Calculated properties

Within r2SCAN, Y3Pt2Ge3 (Cmcm) is found to have an energy of formation of -1.17 eV per atom.